## sulfur impurity at the CSL Σ5 (310)[001] symmetric tilt boundary in fcc silver, substitutional at an Ag site 2.4 Å from the GB plane, one solute per 1.07 nm²
DFT (r2SCAN) results
remark: this method missed its lab check
E_seg vs. substitutional solute in bulk Ag (E_seg < 0: segregation favored): -0.15 eV